Computed values

Ge4Te3Se (space group R3m)
functional: r²SCAN+rVV10
mean Bader basin volume (Ge): 20.7 Å³
mean Bader basin volume (Te): 33.1 Å³
mean Bader basin volume (Se): 29.1 Å³

VMnIrAl (space group F-43m)
functional: r2SCAN
plasma frequency: 1.44 eV
rms Fermi velocity: 3.02 ×10⁵ m/s
resistivity times mean free path: 73.8 ×10⁻¹⁶ Ω m²

C17H20ClN (space group P21)
functional: r²SCAN+rVV10
quadrupole coupling size (Cl): 64.3 MHz
highest NQR line (Cl): 32.2 MHz

YAl2 (space group P63/mmc)
functional: r2SCAN
interband ε2 (3 eV): 16
interband ε2 (5 eV): 7.7

Cs2LiTaSe4 (space group Fddd)
functional: r²SCAN+rVV10
field gradient Vzz (Cs): 2.66 ×10²¹ V/m²
field gradient's asymmetry (Cs): 0.04
quadrupole coupling size (Cs): 0.220 MHz
highest NQR line (Cs): 0.047 MHz
field gradient Vzz (Li): -0.047 ×10²¹ V/m²
field gradient's asymmetry (Li): 0.35

Fr2CeAg2Te4 (space group C2/m)
functional: r²SCAN+rVV10
electron effective mass: 28.00 electron masses

Y3CoAl3Ge2 (space group P-62m)
functional: r2SCAN
mean Bader charge (Y): 1.57 e
mean Bader charge (Co): -2.50 e
mean Bader charge (Al): 0.75 e
mean Bader charge (Ge): -2.23 e

Hf2Ru5InB2 (space group P4/mbm)
functional: r2SCAN
interband ε2 (0.5 eV): 51
interband ε2 (0.75 eV): 27
interband ε2 (1 eV): 22
interband ε2 (1.25 eV): 22
interband ε2 (1.5 eV): 17
interband ε2 (2 eV): 16

TaNi9Sn2 (space group P4/mmm)
functional: r2SCAN
reflectance (450 nm): 53 %
reflectance (550 nm): 59 %
reflectance (633 nm): 62 %
reflectance (650 nm): 62 %

AlB2-type GdB2
functional: r2SCAN
quadrupole coupling size (B): 0.468 MHz
highest NQR line (B): 0.234 MHz

La3Y5O12 (space group P1)
functional: r2SCAN
bulk modulus: 134 GPa

Cr2ZnN (space group R3m)
functional: r2SCAN
resistivity times mean free path along worst axis: 159 ×10⁻¹⁶ Ω m²